First-principles data

1. Ag3PS3 in R3c, on the lattice of Ag3AsS3: DFT (PBE) hole effective mass (harmonic mean over directions) 0.712 m0
2. PtNa₂O₂ in Immm, -1.2% (001) biaxial strain: DFT-LDA hole effective mass (harmonic mean over directions) 2.288 m0, strain energy 2.348 meV per atom, mean in-plane stress (negative in compression) -2.450 GPa
3. CSi3O8 in Cmmm: DFT (PBE) hole effective mass (harmonic mean over directions) 1.382 m0
4. ordered Hf₀.₂₅Ti₀.₇₅O₂ in P2/m, -1.5% (001) biaxial strain, out-of-plane dimension fixed: DFT (PBE) hole effective mass (harmonic mean over directions) 2.329 m0, strain energy 8.116 meV per atom, mean in-plane stress (negative in compression) -7.939 GPa